Calculated properties

We ran r²SCAN+rVV10 on monoclinic Y2GeTe4 [Cm, #8] and found that its mean atomic volume is 33 Å^3/atom.
When BaCu2S2 [P21/c] is calculated with r²SCAN, the net spin moment is 0.0 μB per atom.
When Ti3W5Co2 [P4/mmm] is calculated with r²SCAN, the incompressibility is 214 GPa.
When hexagonal FeRu [P6_3/mmc, #194] is calculated with r²SCAN, the ρ is 10.04 g/cm3, the energy above the convex hull of competing phases is 128 meV/atom, the cohesion energy is 5.35 eV/atom and the N(EF) is 0.78 per eV per atom.
We ran r²SCAN with spin-orbit coupling on half-Heusler YPtBi and found that its E_inv (r2SCAN, negative for inverted bands) is -1.00 eV.
We ran r²SCAN+rVV10 on monoclinic AuCrSnTe5 [Pm, #6] and found that its net spin moment is 0.0 μB per atom.
When triclinic Ba3RuP3 [P-1, #2] is calculated with r²SCAN, the ρ is 5.19 g/cm3, the energy above the convex hull of competing phases is 91 meV/atom, the cohesion energy is 4.34 eV/atom and the N(EF) is 0.19 per eV per atom.
When a (010)-oriented surface of orthorhombic SiNF [Pca2_1, #29] is calculated with r²SCAN, the surface energy per unit area is 0.1 J/m^2.